Computed values

[mBJ] Mg7S5Se2 (R-3m): mean electron effective mass = 0.37 m_e
[r2SCAN] Ni5AgCu4Al2 (Cm): mean distance from the Al site to its 14 nearest neighbours = 2.657 Å
[SevenNet-l3i5 (machine-learned potential)] Ba7Bi3S2 (I4/mmm): volume = 45 Å³/atom
[HSE06] ScSbS2 (C2/c): density of states within about 0.2 eV of the Fermi level = 0.151 states/eV per atom
[HSE06+D3(BJ)] C18H12N2Se2 (P-1) (remark: doubtful: it relaxed to a cell whose proportions differ from the given one's by over 8%): calculated smallest direct gap = 0.976 eV
[LDA] Hf5Sb4 (P63/mcm) (remark: doubtful: it includes the strain energy of another functional's geometry): formation energy = -0.5 eV/atom
[PBEsol] Al6PSb5 (Pmmm), at 3 GPa: density of states within about 0.4 eV of the Fermi level = 0.470 states/eV per atom
[PBEsol] TaWMo2Co12 (P-6m2), +2% biaxial strain in the (0001) plane: density of states within about 0.4 eV of the Fermi level = 0.919 states/eV per atom, spin polarisation near the Fermi level = -6.18 %, largest spin moment on one atom = 0.284 μB, energy relative to the unstrained cell = 15.18 meV/atom, mean in-plane stress, positive in tension = 10.63 GPa